DFT results

Zr₆CoSi₂ (space group P31m) was studied in HSE06 hybrid DFT, where its DOS within ~0.4 eV of EF equals 0.824 states/eV per atom.